Calculated properties

rhombohedral NaBa3SbO6 [R-3c, rhombohedral], neutral Sb vacancy (V_Sb), supercell size: 44 atoms / r2SCAN / average outward movement of the atoms coordinating the defect site 0.245 Å / greatest distance moved by any host atom 0.255 Å